RPBE on r2SCAN geometries run on MoC (P-6m2), Be migration by the vacancy mechanism, on Mo's site, paired with a vacancy of Mo (remark: not checked against measurements; activation energies built on it missed their lab check) finished: in-plane migration barrier, (001) plane = 2.39 eV, upper bound on the migration barrier for three-dimensional diffusion = 3.14 eV, highest saddle-point energy for solute jumps, relative to the most stable solute–vacancy pair = 0.30 eV
r2SCAN run on diffusion of the Mo vacancy along the coincidence interface of tetragonal MoSi2(110) with Ti-terminated TiN(111), matched at 4:9 surface cells, rotated by 0.1°, TiN strained by 0.9% and 0.6% (remark: this method missed its lab check; an idealized interface) finished: ΔE_m ([-111]) = 4.21 eV, E_m in the plane, perpendicular to [-111] = 4.21 eV, lowest-direction migration energy relative to bulk = -1.70 eV, migration barrier in the easiest direction minus the bulk's, plus the segregation energy = -3.69 eV
PBEsol run on diffusion of the pair of substitutional Mg and a vacancy on Al sites along the Σ5 (310)[001] symmetric tilt grain boundary in CsCl-type IrAl (remark: not checked against measurements) finished: ΔE_m ([001]) = 1.67 eV, ΔE_m ([1-30]) = 4.83 eV, lowest-direction migration energy relative to bulk = -1.11 eV, migration barrier in the easiest direction minus the bulk's, plus the segregation energy = -1.23 eV
PBEsol on r2SCAN geometries run on HfB2 (No. 191), vacancy-mediated silver diffusion, on Hf's site, paired with a vacancy of Hf (remark: not checked against measurements; activation energies built on it missed their lab check) finished: in-plane migration barrier, (001) plane = 5.19 eV, upper bound on the migration barrier for three-dimensional diffusion = 9.19 eV, highest saddle-point energy for solute jumps, relative to the most stable solute–vacancy pair = 0.70 eV
RPBE on r2SCAN geometries run on Mo2C (Pbcn), Be migration by the interstitial mechanism, axes a < c < b (remark: not checked against measurements) finished: in-plane migration barrier, (010) plane = 1.97 eV, migration barrier in all three dimensions = 2.05 eV, solution energy at the highest saddle point, relative to bulk Be = 3.66 eV
r2SCAN run on theta-Al2O3, carbon hopping between interstitial positions, path: the lowest for long-range travel along one line, charge -2 (remark: not checked against measurements) finished: E_mig = 1.32 eV, activation volume for migration (positive when the barrier increases with pressure) = -3.9 Å3, slope of migration energy vs. tensile biaxial strain in the (001) plane = 121 meV/%, dE_m/dε (uniaxial stress ∥ [100], tensile ε > 0) = 119 meV/%
PBEsol on r2SCAN geometries run on Ru2Al3 (No. 139), vacancy-mediated silver diffusion, on Al's site, paired with a vacancy of Al (remark: not checked against measurements; an upper bound; activation energies built on it missed their lab check) finished: in-plane migration barrier, (001) plane = 1.00 eV, upper bound on the migration barrier for three-dimensional diffusion = 2.54 eV, highest saddle-point energy for solute jumps, relative to the most stable solute–vacancy pair = 0.14 eV
RPBE on r2SCAN geometries run on ZrSi2 (Cmcm), Bi migration by the vacancy mechanism, on Si's site, paired with a vacancy of Si, axes c < a < b (remark: not checked against measurements; activation energies built on it missed their lab check) finished: migration barrier E_m (∥ [100]) = 0.97 eV, upper-bound migration barrier for diffusion in the (010) plane = 0.99 eV, upper bound on the migration barrier for three-dimensional diffusion = 2.61 eV, highest saddle-point energy for solute jumps, relative to the most stable solute–vacancy pair = 0.34 eV